Ruddlesden-Popper phase Sr4Ti3O10, (001) film clamped to the lattice of SrMoO3, space group Aea2, the ideal Ruddlesden-Popper cell's axes a ≤ b
functional: LDA
remark: the same calculation in r2SCAN+rVV10 missed its lab check; the cell is polar, so this may be a frozen ferroelectric's response; r2SCAN+rVV10 missed a lab check of how strain shifts anatase's soft mode
soft-mode wavenumber along a: 114 1/cm
soft TO mode frequency for E ∥ b: 114 1/cm
frequency of the soft mode polarized along c: 181 1/cm
soft-mode fraction of the ionic dielectric constant along a: 0.29
fraction of the b-axis ionic permittivity due to the soft mode: 0.29
soft-mode fraction of the ionic dielectric constant along c: 0.23

LaGaO3 with the perovskite structure, stress-free, space group Pnma, pseudocubic axes a ≤ b ≤ c
functional: r²SCAN+rVV10
remark: this method missed its lab check
soft-mode wavenumber along a: 162 1/cm
soft TO mode frequency for E ∥ b: 152 1/cm
frequency of the soft mode polarized along c: 152 1/cm
soft-mode fraction of the ionic dielectric constant along a: 0.41
fraction of the b-axis ionic permittivity due to the soft mode: 0.31
soft-mode fraction of the ionic dielectric constant along c: 0.31

LaYO3 with the perovskite structure, stress-free, space group Pnma, pseudocubic axes a ≤ b ≤ c
functional: r²SCAN+rVV10
remark: this method missed its lab check
soft-mode wavenumber along a: 77 1/cm
soft TO mode frequency for E ∥ b: 77 1/cm
frequency of the soft mode polarized along c: 67 1/cm
soft-mode fraction of the ionic dielectric constant along a: 0.10
fraction of the b-axis ionic permittivity due to the soft mode: 0.10
soft-mode fraction of the ionic dielectric constant along c: 0.80

superlattice built from repeated rutile TiO2/GeO2 (001) bilayers, 2 and 1 cation planes in turn, stress-free, space group P21/c, the ideal rutile cell's axes a ≤ b
functional: LDA
remark: the same calculation in r2SCAN+rVV10 missed its lab check; its symmetry isn't settled; undoped rutile TiO2 comes out much too soft
soft-mode wavenumber along a: 125 1/cm
soft TO mode frequency for E ∥ b: 127 1/cm
frequency of the soft mode polarized along c: 270 1/cm
soft-mode fraction of the ionic dielectric constant along a: 0.22
fraction of the b-axis ionic permittivity due to the soft mode: 0.22
soft-mode fraction of the ionic dielectric constant along c: 0.86